Crystal & Symmetry & System & Theory & Remark & Calculated lowest direct band-gap energy E$_{dir}$ [eV] & expt. \\
\hline
chalcopyrite zinc tin antimonide & - & ε$_{biax}$ = +1.2% in the (001) plane & Hartree-Fock & doubtful & 5.546 & unstrained ZnSnSb2 (chalcopyrite, I-42d): band gap = 0.4 eV (298 K) \\
NaH$_{3}$N$_{3}$C$_{3}$O$_{3}$Cl & R3m & ε$_{biax}$ = -2.25% in the (0001) plane & HSE & - & 6.585 & - \\
Sc2AlInO6 & P21/c & - & r²SCAN & - & 5.047 & - \\
ZnCdGeO$_{4}$ & Imma & - & optB88-vdW & - & 0.670 & - \\
SnK$_{2}$Cl$_{2}$I$_{4}$ & C2/m & - & evGW@r²SCAN & - & 3.146 & - \\
HgSiN$_{2}$ & I$\bar{4}$2d & - & DFT-LDA & - & 1.327 & - \\
AuKCsAs & P2$_{1}$/m & at 2 gigapascals & r²SCAN & - & 1.097 & - \\
Mo$_{2}$WS$_{2}$Se$_{4}$ & Cm & +2.4% strain along the [010] axis, no transverse cell relaxation & HSE06+D3(BJ) & - & 1.837 & - \\
B2NP & P3m1 & +1.5% biaxial strain in the (11-20) plane & HSE & - & 1.655 & - \\
BiSeO & I4/mmm & +1% axial strain in the [001] direction & HSE & - & 1.284 & - \\
Zn$_{3}$S$_{2}$Te & P3m1 & - & optB88-vdW+U & - & 0.349 & - \\
ZnBa$_{3}$N$_{2}$O & P4/mmm & - & TM & - & 0.348 & - \\
Ag$_{3}$Fr$_{2}$I$_{2}$Br$_{3}$ & C2/m & - & HSE & - & 3.453 & - \\
Cs6OTe2 & P-3m1 & - & DD-PBE0 & - & 3.305 & - \\
SnCdPAs & I2$_{1}$2$_{1}$2$_{1}$ & - & HSE & - & 0.697 & - \\
ZrOHI & R-3m & at 4 GPa & HSE06+D3(BJ) & - & 3.203 & - \\
ZnCdMgS$_{3}$ & P3m1 & - & HSEsol & - & 2.708 & - \\
ordered LiCl$_{0.5}$Br$_{0.5}$ & P$\bar{4}$m2 & at 0.5 gigapascals & GGA-PBEsol & - & 5.143 & - \\
In$_{4}$ZnCdO$_{8}$ & R3m & ε$_{biax}$ = -0.8% in the (0001) plane & M08-SO & - & 4.849 & - \\
ZnCdLi$_{2}$P$_{2}$ & R3m & - & WC & - & 0.843 & - \\
GaAlBP3 & C2221 & on the lattice of GaAlBAs3 & HSE & - & 2.195 & - \\
nitrogen dioxide & Im$\bar{3}$ & at 2 gigapascals & GLLB-SC & - & 4.566 & - \\
RbSeO4 & P-1 & on the lattice of KSeO4 & GGA-PBEsol & - & 3.413 & - \\
Tl$_{3}$Sr$_{2}$BaS$_{3}$Cl$_{3}$ & Cm & ε$_{biax}$ = -2% in the (001) plane & AM05 & - & 2.810 & - \\